Simulation summary

Ti2Ni-type Hf2Rh; r2SCAN meta-GGA (remark: metallic, and in good metals electrons carry most of the heat); Pugh's ratio B/G 2.98; v_l 4.10 km/s; transverse speed of sound 1.97 km/s; mean acoustic wave velocity 2.22 km/s; Debye characteristic temperature 246 K; minimum lattice thermal conductivity κ_min 0.62 W/(m K) [lab value: Debye temperature 176 K (Ti2Ni type, calorimetric, as-cast, low-temperature specific heat)]
Nb6 Ta2 W1 (#2); r2SCAN meta-GGA (remark: metallic, and in good metals electrons carry most of the heat); Pugh's ratio B/G 4.41; v_l 4.68 km/s; transverse speed of sound 1.95 km/s; mean acoustic wave velocity 2.21 km/s; Debye characteristic temperature 252 K; minimum lattice thermal conductivity κ_min 0.70 W/(m K)